First-principles data

## formation of [Ca(NO3)(H2O)6]⁺ from [Ca(H2O)9]²⁺ and NO3⁻ with release of 3 H2O in aqueous solution, ligand, in any protonation state: nitrate
LC-ωPBE-D3(BJ)/SMD//B3LYP-D4 with no outer waters results
remark: the same calculation in ωB97M-V/SMD missed its lab check; the method's mean absolute error on like measurements is 8.8 log units
log10 of the binding constant at 25 °C: 7.1

## binding of Cl⁻ to [GaCl(H2O)5]²⁺ in aqueous solution to form [GaCl2(H2O)4]⁺ and H2O
r2SCAN-D4/SMD//B3LYP-D4 with 12 explicit outer waters results
remark: the same calculation in ωB97M-V/SMD missed its lab check; the method's mean absolute error on like measurements is 1.9 log units
log10 of the binding constant at 25 °C: -0.6

## aqueous equilibrium [Bi(NH3)3(H2O)3]³⁺ + NH3 + H2O ⇌ [Bi(NH3)4(H2O)4]³⁺
ωB97M-V/SMD//B3LYP-D4 with 12 explicit outer waters results
remark: this method missed its lab check; the method's mean absolute error on like measurements is 1.8 log units
log10 of the binding constant at 25 °C: 6.1
standard Gibbs energy of reaction at 25 °C: -34.8 kJ/mol

## ligand substitution in aqueous medium according to [Cu(H2O)4]⁺ + C4H4NO2⁻ → [Cu(C4H4NO2)(H2O)] + 3 H2O, ligand, in any protonation state: succinimidate
r2SCAN-D4/SMD//B3LYP-D4 with 12 explicit outer waters results
remark: the same calculation in ωB97M-V/SMD missed its lab check; the method's mean absolute error on like measurements is 1.9 log units; a structure keeps a stray imaginary mode
log10 of the binding constant at 25 °C: 11.1

## complexation reaction [VCl5(H2O)] + Cl⁻ ⇌ [VCl6]⁻ + H2O in aqueous solution
ωB97M-V/SMD//B3LYP-D4 with 12 explicit outer waters results
remark: this method missed its lab check; the method's mean absolute error on like measurements is 1.8 log units; a species often fell apart among outer waters
log10 of the binding constant at 25 °C: -4.3
standard Gibbs energy of reaction at 25 °C: 24.6 kJ/mol

## ligand substitution in aqueous medium according to [Ga(HO2)2(H2O)4]⁺ + HO2⁻ → [Ga(HO2)3(H2O)2] + 2 H2O, ligand, in any protonation state: peroxide
ωB97M-V/SMD//B3LYP-D4 with no outer waters results
remark: this method missed its lab check; the method's mean absolute error on like measurements is 8.1 log units
log10 of the binding constant at 25 °C: 15.8
standard Gibbs energy of reaction at 25 °C: -90.3 kJ/mol

## the aqueous equilibrium [Cr(H2O)6]³⁺ + C2H4O7P2⁴⁻ ⇌ [Cr(C2H4O7P2)(H2O)4]⁻ + 2 H2O, ligand, in any protonation state: 1-hydroxyethane-1,1-diphosphonate
r2SCAN-D4/SMD//B3LYP-D4 with 12 explicit outer waters results
remark: the same calculation in ωB97M-V/SMD missed its lab check; the method's mean absolute error on like measurements is 1.9 log units
log10 of the binding constant at 25 °C: 21.2

## the aqueous equilibrium [Sc(H2O)7]³⁺ + H3SiO4⁻ ⇌ [Sc(H3SiO4)(H2O)5]²⁺ + 2 H2O, ligand, in any protonation state: silicate
r2SCAN-D4/SMD//B3LYP-D4 with no outer waters results
remark: the same calculation in ωB97M-V/SMD missed its lab check; the method's mean absolute error on like measurements is 8.8 log units
log10 of the binding constant at 25 °C: 20.1